Calculated properties

crystal	space group	case	method	remark	result
L12 PdAu3	Pm-3m	-	RPBE	doubtful	mean Fermi velocity 8.186 10⁵ m/s
L11 NiCu	-	-	WC	-	mean Fermi velocity 3.620 10⁵ m/s
Ag	Fm-3m	-	WC	-	mean Fermi velocity 14.30 10⁵ m/s
Mo1 N2 Ti1	P-3m1	fixed ZrMoN2 cell	GGA-PBE	-	mean Fermi velocity 3.193 10⁵ m/s
half-Heusler ErNiSb	F-43m	-2.25% (001) biaxial strain	LDA	-	mean Fermi velocity 0.428 10⁵ m/s; spin polarisation near the Fermi level -93.85 %; largest spin moment on one atom 2.590 μB
Co2 Cu1	P-3m1	-	GGA-PBEsol	-	mean Fermi velocity 3.670 10⁵ m/s; largest spin moment on one atom 1.572 μB; Drude plasma energy (mean over directions) 6.317 eV; Drude plasma energy (in the basal plane) 6.547 eV; Drude plasma energy (along c) 5.829 eV; resistivity times mean free path, ρλ (mean over directions) 7.150 10⁻¹⁶ Ω m²
Al1 In1 N1 Sb1	R3m	-	GGA-PBE	doubtful	mean Fermi velocity 4.076 10⁵ m/s
TaSi	P63/mmc	-	r²SCAN	doubtful	mean Fermi velocity 4.070 10⁵ m/s